First-principles data

| formula | system | theory | remark | In 3d binding energy relative to the average for indium in the defect-free film [eV] |
|---|---|---|---|---|
| amorphous InGaZnO4 (a-InGaZnO4) | In atom (with a share of the trapped electrons; neighbours O at 2.14, 2.32, 2.46 and 2.47 Å; nearest metal Zn at 3.04 Å; 2.65 Å from the defect) at interstitial H (charge -1; as a hydroxyl; nearest metals Zn at 2.3 Å, Zn at 2.5 Å, Zn at 2.6 Å, In at 2.7 Å and Ga at 3.3 Å) | LAK ΔSCF on r2SCAN geometries | not checked against measurements; a learned potential made the glass; it may ionize in a larger cell; metals trap two of the electrons, and in HSE06 such forms are almost never as stable as charge +1; without the cell's charged background, about 0.2 eV higher per unit of positive charge | -0.74 |